Calculated properties

crystal  system  theory  remark  initial-state In 1s binding-energy shift (relative to its element's mean in the defect-free film) [eV]  initial-state In 1s binding-energy shift (relative to the same atom without the defect) [eV]
In2O3 in the amorphous state  In atom (bonded to 5 O; 3.06 Å from the defect) at an O vacancy with one H 2.6 Å away (charge -1; as H on metal; the missing O was bonded to 4 In; the metals nearest to the vacant site are In at 1.8 Å, In at 2.1 Å, In at 2.3 Å, In at 3.0 Å and In at 3.9 Å)  DFT-r2SCAN  not checked against measurements; a learned potential made the glass; it may ionize in a larger cell; metals trap two of the electrons, and in HSE06 such forms are almost never as stable as charge +1; without the cell's charged background, about 0.2 eV higher per unit of positive charge; with the core hole its sign may differ  0.18  -0.05
amorphous In-Ga-Zn-O (In:Ga:Zn = 10:1:1)  In atom (neighbours O at 2.12, 2.14, 2.15, 2.18, 2.30 and 2.33 Å; nearest metal Zn at 2.93 Å; 3.96 Å from the defect) at an O vacancy (charge +2; the missing O was bonded to 4 In; nearest metals In at 2.1 Å, In at 2.2 Å, In at 2.5 Å, In at 2.7 Å and In at 3.0 Å)  DFT-r2SCAN  not checked against measurements; a learned potential made the glass; includes a lasting rearrangement of the glass; without the cell's charged background, about 0.2 eV higher per unit of positive charge; with the core hole its sign may differ  -0.23  -0.33
amorphous In-Zn mixed oxide with a molar In-to-Zn ratio of 2:1  In atom (bonded to 5 O; 3.56 Å from the defect) at an O vacancy holding one H (charge -1; as H on metal; the missing O was bonded to 2 In and 2 Zn; nearest metals Zn at 1.8 Å, In at 1.8 Å, Zn at 2.3 Å, In at 2.3 Å and Zn at 3.3 Å)  DFT-r2SCAN  not checked against measurements; a learned potential made the glass; the structure isn't a minimum in HSE06; it may ionize in a larger cell; metals trap two of the electrons, and in HSE06 such forms are almost never as stable as charge +1; without the cell's charged background, about 0.2 eV higher per unit of positive charge; with the core hole its sign may differ  -0.48  0.03
amorphous In-Ga mixed oxide with a molar In-to-Ga ratio of 3:1  In atom (bonded to 4 O and 1 H; to 5 O without the defect; 2.03 Å from the defect) at an O vacancy with one H 2.3 Å away (charge -1; as H on metal; the missing O was bonded to 4 In; the metals nearest to the vacant site are Ga at 1.6 Å, In at 2.2 Å, In at 2.3 Å, In at 2.6 Å and In at 3.7 Å)  DFT-r2SCAN  not checked against measurements; a learned potential made the glass; it may ionize in a larger cell; metals trap two of the electrons, and in HSE06 such forms are almost never as stable as charge +1; without the cell's charged background, about 0.2 eV higher per unit of positive charge; with the core hole its sign may differ  0.53  0.29
amorphous In-Ga-Zn-O (In:Ga:Zn = 3:2:1)  In atom (with a share of the trapped electrons; neighbours O at 2.08, 2.13 and 2.18 Å; nearest metal In at 2.95 Å; 4.0 Å from the defect) at an O vacancy holding one H (charge -1; as H on metal; the missing O was bonded to 2 In, 1 Ga and 1 Zn; nearest metals Ga at 1.9 Å, Zn at 2.1 Å, In at 2.2 Å, In at 2.4 Å and In at 3.6 Å)  DFT-r2SCAN  not checked against measurements; a learned potential made the glass; it may ionize in a larger cell; metals trap two of the electrons, and in HSE06 such forms are almost never as stable as charge +1; without the cell's charged background, about 0.2 eV higher per unit of positive charge; with the core hole its sign may differ  0.18  -0.06
amorphous In-Zn oxide (In:Zn = 5:1)  In atom (bonded to 5 O; 3.45 Å from the defect) at an O vacancy holding two H (charge 0; as two H on metals; the missing O was bonded to 3 In; nearest metals In at 1.8 Å, In at 2.2 Å, In at 2.3 Å, In at 3.1 Å and In at 3.3 Å)  DFT-r2SCAN  not checked against measurements; a learned potential made the glass; includes a lasting rearrangement of the glass; with the core hole its sign may differ  -0.11  0.11
amorphous In-Ga-Zn-O (In:Ga:Zn = 3:1:1)  In atom (bonded to 6 O; 3.48 Å from the defect) at an O vacancy (charge +2; the missing O was bonded to 3 In and 1 Zn; nearest metals In at 2.5 Å, In at 2.6 Å, Zn at 2.7 Å, In at 2.9 Å and In at 3.4 Å)  DFT-r2SCAN  not checked against measurements; a learned potential made the glass; without the cell's charged background, about 0.2 eV higher per unit of positive charge; with the core hole its sign may differ  0.12  0.09
amorphous InGaZnO4 with a low mass density of 5.24 g cm⁻³  In atom (bonded to 4 O; to 5 O without the defect; 1.73 Å from the defect) at an O vacancy with one H 3.7 Å away (charge -1; as H on metal; the missing O was bonded to 1 In and 2 Zn; the metals nearest to the vacant site are In at 1.7 Å, Zn at 1.8 Å, Zn at 1.9 Å, Zn at 2.5 Å and Zn at 3.2 Å)  DFT-r2SCAN  not checked against measurements; a learned potential made the glass; metals trap two of the electrons, and in HSE06 such forms are almost never as stable as charge +1; without the cell's charged background, about 0.2 eV higher per unit of positive charge; with the core hole its sign may differ  -0.15  0.20